Computed values

Calculations on AlAs2Li3Mo2O14 [P-1, No. 2] with DFT (r2SCAN) (remark: doubtful) yield a direction-averaged hole mass mh (harmonic mean) of 2.828 m0.
With DFT (PBE), we obtain for CCu4S6Si [C2, No. 5] a direction-averaged hole mass mh (harmonic mean) of 0.677 m0.
With LAK, we obtain for a two-dimensional crystal of ordered Mo0.5W0.5S2 (uniaxially strained in-plane by +1.5%, normal to a shortest lattice vector) a direction-averaged hole mass mh (harmonic mean) of 2.454 m0.
Calculations on lutetium scandate [R3m, No. 160] (lattice parameters set to InScO3 values) with DFT (PBE) yield a direction-averaged hole mass mh (harmonic mean) of 0.883 m0.